First-principles data

Within DFT-PBEsol, KScTi2O6 (Amm2, No. 38) (remark: doubtful) is found to have an electron effective mass m* of 1.90 mₑ.